Simulation summary

At the DFT-PBE level, orthorhombic TiSiO₄ (space group Cmmm, No. 65) (biaxial ε∥ = +2%, (001) plane) shows a computed band gap of 1.1 eV. According to DFT-PBEsol, WCu (space group P4/nmm) (+1.6% biaxial strain in the (100) plane) has a mean density of states in a window of roughly ±0.2 eV centred on EF of 0.591 states/eV per atom, an average Fermi velocity of 3.702 10⁵ m/s, a strain energy per atom of 6.119 meV atom⁻¹ and an avg. in-plane stress (+ = tension) of 4.261 GPa. At the PET-MAD-S 1.6 (machine-learned potential) level, rhombohedral SnHfZnMgO₆ (space group R3, No. 146) (+1.2% uniaxial strain parallel to [0001]) shows an average volume per atom of 11 Å3/atom. According to PET-MAD-S 1.6 (machine-learned potential), monoclinic AgNa₅F₆ (space group P2/m, No. 10) (+1.6% uniaxial strain parallel to [100]) has an average volume per atom of 13 Å3/atom. According to DFT-r2SCAN, TaRuC2 (space group P-6) has an average volume per atom of 11 Å3/atom. According to DFT-r2SCAN, rhombohedral ZrSeTe (space group R3m, No. 160) (remark: doubtful: it includes the strain energy of another functional's geometry) has a ΔEf of -1.2 eV per atom. At the DFT-PBEsol level, orthorhombic MgSiAs₂ (space group Pna2₁, No. 33) shows a polycrystalline transverse sound velocity of 2.725 km s⁻¹ and a ΘD (elastic) of 317.0 K. At the DFT-PBE level, hexagonal InScO₃ (space group P6₃/mmc, No. 194) (at 6 GPa) shows a computed band gap of 2.3 eV. At the PET-OMAD-S+D3(BJ) (machine-learned potential) level, monoclinic ZnMgSi₂N₄ (space group P2₁, No. 4) shows an average volume per atom of 10 Å3/atom. At the PBE+D3(BJ) level, Sn2PtSe6 (space group P-3m1) (-1.2% uniaxial strain along [11-20]) shows an average volume per atom of 23 Å3/atom. At the DFT-PBEsol level, orthorhombic MnCoFe₂ (space group Cmcm, No. 63) shows an average volume per atom of 10 Å3/atom. At the PET-OMat-S (machine-learned potential) level, trigonal GaTlPAs (space group P3m1, No. 156) shows a ΔEf of 0.0 eV per atom.